Simulation summary

1. Ti<sub>2</sub>CuAl<sub>4</sub> (R-3m, no. 166), fixed Pt<sub>2</sub>CuAl<sub>4</sub> cell: DFT (r2SCAN) density of states within about 0.2 eV of the Fermi energy 0.491 states/eV per atom
2. NbAs<sub>2</sub> (niobium diarsenide) (C2/m, no. 12), initial structure: C2: hybrid DFT (HSE06) (remark: doubtful: it includes the strain energy of another functional's geometry) relative energy vs. the C2/m polymorph -0.07 meV per atom
3. La<sub>2</sub>PbSnO<sub>6</sub> (R3, no. 146): DFT-PBEsol direction-averaged hole mass m<sub>h</sub> (harmonic mean) 2.122 m₀, median energy of optical excitations 6.709 eV
4. NiBiF<sub>5</sub> (C2/c, no. 15), moments alternating up-down-up-down: DFT (r2SCAN) maximum local spin moment 1.748 μ_B, relative energy E<sub>rel</sub> (ferromagnetic start = 0) -18.81 meV per Ni atom
5. CaIrO3 (P6322), at 4 GPa: DFT (r2SCAN) density of states within about 0.2 eV of the Fermi energy 0.526 states/eV per atom
6. NiAu<sub>2</sub> (C2/m, no. 12), under 8 GPa: DFT (r2SCAN) density of states within about 0.2 eV of the Fermi energy 0.561 states/eV per atom, spin polarisation in the vicinity of the Fermi level -48.17 %, maximum local spin moment 0.609 μ_B
7. V2Cr2Al5 (Immm), -1% biaxial strain in the (001) plane: DFT-PBEsol magnetic moment 0.19 μB per atom
8. In<sub>3</sub>Al<sub>2</sub>BAs<sub>6</sub> (P3m1, no. 156): MACE-MPA-0 (machine-learned potential) bulk modulus K 63 GPa
9. TiPd5Si (P4/mmm): DFT (LDA) (remark: doubtful: it includes the strain energy of another functional's geometry) formation enthalpy -0.72 eV/atom
10. Ir<sub>2</sub>Co<sub>3</sub>Rh (Pmm2, no. 25): WC magnetic moment 0.82 μB per atom
11. Fe<sub>4</sub>Pd<sub>3</sub>Ni (I4/mmm, no. 139), +1.6% equibiaxial strain in (001), other strain components zero: DFT-PBEsol average nearest-neighbour interatomic distance 2.613 Å, shortest bond length from Pd to its first coordination sphere 2.598 Å, first-shell Pd bond distance (max.) 2.668 Å
12. SnGeSSe<sub>3</sub> (P2<sub>1</sub>/m, no. 11), +3% biaxial strain parallel to (100): HSE06+D3 a 6.144 Å, b-axis length 3.769 Å, unit cell dimension c 13.01 Å, density 5.075 g/cc, average nearest-neighbour interatomic distance 2.557 Å, shortest bond length from Ge to its first coordination sphere 2.444 Å